Simulation summary

We ran r2SCAN on wurtzite GaN alloyed with Gd at 16.7% of the cation sites ((0001) film, equibiaxial strain -2%, one SQS realization (Ga$_{40}$Gd$_8$N$_{48}$), single polarization domain) (remark: not checked against measurements) and found that its piezoelectric constant e33 is 0.70 C/m², its piezoelectric constant e31 is -0.63 C/m², its piezoelectric constant e15 is -0.46 C/m² and its piezoelectric constant e31,f of a clamped film is -0.89 C/m².

When MoOF4 adsorbed on a full inhibitor layer of butanethiol (bound by BuSH → C4H9S* + ½ H2; 5.6 per nm²) on pristine TiN(100) (A = 1.78 nm² per cell) is calculated with transition-state theory on optB88-vdW//r2SCAN+rVV10 (remark: not checked against measurements; its electronic state is in doubt; the adsorbed precursor is ionized, so this holds only at about one per cell; the reference layer relaxed to a lower form; with estimated vibrations), the Arrhenius activation energy of molecular desorption (400 °C) is 0.59 eV, the log10 of the rate constant of molecular desorption in s⁻¹ (250 °C) is 10.2, the log10 of the rate constant of molecular desorption in s⁻¹ (400 °C) is 11.5 and the log10 of the rate constant of molecular desorption in s⁻¹ (550 °C) is 12.3.

We ran r2SCAN+rVV10 on the etch step (*O)2SiF2 + HBr(g) → (*O)SiBrF2 + *OH (HBr breaking the Si-O back bond; once the site has reacted with 1 HF) on (101)-oriented α-cristobalite SiO$_2$ with 4.9 single surface silanol groups per square nanometer (simulation cell of 1.63 nm²) and found that its length of the new Si-Br bond in the product is 2.18 Å and its length of the new O-H bond in the product is 0.96 Å.

We ran HSE06 on r2SCAN geometries on an added Na atom in a-SrTiO$_3$ (Fermi level in the centre of the gap) (remark: not checked against measurements; a learned potential made the glass) and found that its most stable charge state is 1 e.

When the gas-phase reaction Al(iPr-amd)(C2H5)2 → Al(CH3CH(CH3)NC(CH3)NCHCH3)(C2H5)2 + CH3 (iPr-amd: N,N'-diisopropylacetamidinate) is calculated with optB88-vdW//PBE0-D3(BJ) (remark: not checked against measurements), the reaction enthalpy at 298 K is 295.1 kJ/mol.

We ran HSE06 on a lead dopant on a hafnium site in monoclinic HfO$_2$ (space group P2$_1$/c) (spin state with total moment 0 μB for defect charge 0 and 1 μB for defect charge -1) (remark: one charge is never the lowest (negative U); such values missed their lab check) and found that its relaxation energy (charge 0, from the geometry of charge -1) is 1.15 eV, its Huang Rhys factor (charge 0, from the geometry of charge -1) is 20, its effective phonon energy (charge 0, along the 0/-1 configuration coordinate) is 52 meV, its relaxation energy (charge -1, from the geometry of charge 0) is 1.19 eV, its Huang Rhys factor (charge -1, from the geometry of charge 0) is 22 and its effective phonon energy (charge -1, along the 0/-1 configuration coordinate) is 48 meV.

We ran r2SCAN on an O atom (bonded to 4 In; 2.89 Å from the defect) at an O vacancy holding two H (charge 0; as two H on metals; the missing O was bonded to 2 In and 2 Ga; nearest metals Ga at 2.1 Å, In at 2.1 Å, Ga at 2.2 Å, In at 2.5 Å and Ga at 3.3 Å) in amorphous ternary oxide containing indium and gallium in a mole ratio of 3 to 1 (remark: not checked against measurements; a learned potential made the glass; with the core hole its sign may differ) and found that its initial-state O 1s binding-energy shift (relative to its element's mean in the defect-free film) is 0.08 eV and its initial-state O 1s binding-energy shift (relative to the same atom without the defect) is 0.06 eV.

We ran transition-state theory on r2SCAN+rVV10 on the reaction O-[C4H12NSi]* + Mo(NtBu)2(NMe2)2 → O-Mo(NtBu)2(NMe2)* + [C4H12NSi]NMe2 (Mo(NtBu)2(NMe2)2 = bis(tert-butylimido)bis(dimethylamido)molybdenum) at a full inhibitor layer of bis(dimethylamino)dimethylsilane (bound by SiMe2(NMe2)2 + H* → SiC4H12N* + C2H7N; 1.8 per nm²) on amorphous Al2O3 with 7.2 OH per nm² (1.11 nm² cell, gas at 10 Pa) (remark: not checked against measurements; a higher saddle may lie on the way; an unconfirmed saddle; crowded by its periodic images; one patch of a glass that a learned potential made; the separated products may be too high; the slab has a lower form; with estimated vibrations) and found that its log10 of the net rate per site in s⁻¹, ignoring competing reactions (150 °C) is -39.7, its log10 of the net rate per site in s⁻¹, ignoring competing reactions (250 °C) is -33.4 and its log10 of the net rate per site in s⁻¹, ignoring competing reactions (350 °C) is -29.0.